- Cu$_2$Au$_2$InSb (Imm2): PET-MAD-S 1.6 (machine-learned potential) (remark: doubtful: the cell and its end members may not have kept one structure) energy of mixing from Cu4InSb and Au4InSb in the F-43m structure -29.85 meV/atom